C<sub>2</sub>Hf<sub>5</sub>N<sub>3</sub> in No. 166 by PET-OMAD-S (machine-learned potential) -> lowest zone-center optical phonon frequency (negative if imaginary) 78.34 cm⁻¹
magnesium metasilicate in No. 12 by SevenNet-0+D3(BJ) (machine-learned potential) -> lowest zone-center optical phonon frequency (negative if imaginary) 142.8 cm⁻¹